DFT results

otherwise H-passivated Si(110) surface, reaction BCl3(g) → BCl2* + Cl* (dissociative adsorption) at two bonded surface atoms (bare Si and bare Si), 1.25 nm² cell / rev-vdW-DF2//r2SCAN+rVV10 (remark: not checked against measurements) / adsorption energy before reaction (negative if bound) -0.36 eV / reaction energy (from the separated reactants to the product) -2.11 eV
amorphous SiO2 with 4.1 OH per nm², reaction O-H* + SiH2(NEt2)2 → O-SiH2(NEt2)* + HNEt2 (first ligand exchange), 1.45 nm² cell / rev-vdW-DF2//r2SCAN+rVV10 (remark: not checked against measurements; one patch of a glass that a learned potential made) / adsorption energy before reaction (negative if bound) -1.13 eV / reaction energy (from the separated reactants to the separated products) -1.10 eV / reaction energy (from the separated reactants to the separated products, at the best site found) -1.30 eV